compound & space group & case & theory & E$_{vac}$ − E$_{CBM}$ [eV] \\
\hline
AuCs$_{2}$H$_{5}$(100) slab & I4mm, no. 107 & 15.5 Å film & DFT-HSE06 & 1.31 \\